DFT results

hydroxylated α-cristobalite SiO2(101) (single silanols, 4.9 OH/nm²), band of the Mo-O stretch of O bonded to Mo and Si (mixed with the Si-O stretch of O bonded to Mo and Si; one mode per cell) at the reacting site before the step O-MoCl4* + AlMe3 → O-MoMeCl3* + AlMe2Cl (earlier: MoCl5 binds at O-H and loses Cl as HCl), slab model with a cell area of 1.6 nm²
functional: rev-vdW-DF2
average length of the stretching bonds: 1.803 Å

OH-terminated amorphous InGaZnO4 (6.9 OH nm⁻²), band of the O-H stretch of hydrogen-bonded OH bonded to Ga and Hf (one mode per cell) at the reacting site after the step O-HfCl3* + H2O → O-HfCl2(OH)* + HCl (earlier: HfCl4 binds at O-H and loses Cl as HCl), slab model with a cell area of 1.2 nm²
functional: GGA-PBEsol
remark: one small patch, and a learned potential made the glass; other bonds also changed, which the equation doesn't show; the product may have lower forms
average length of the stretching bonds: 0.998 Å

Ru(0001), with a quarter layer of O in hcp hollows (2×2), band of the symmetric Ti-N stretch of N bonded to two C and Ti (one mode per cell) at the reacting site after the step Ti(NMe2)4 → Ti(NMe2)3* + NMe2*, slab model with a cell area of 1.0 nm²
functional: rev-vdW-DF2
remark: the product may have lower forms
average length of the stretching bonds: 1.940 Å

β-Si3N4(0001) with NH2 and NH coverages of 6.0 and 6.0 nm⁻², band of the antisymmetric C-H stretch of CH2 bonded to two C (one mode per cell) at the reacting site after the step N-H* + Ru(EtCp)(dmpd) → N-Ru(EtCp)* + Hdmpd (dmpd = 2,4-dimethylpentadienyl), slab model with a cell area of 1.5 nm²
functional: GGA-PBEsol
remark: the product may have lower forms
average length of the stretching bonds: 1.107 Å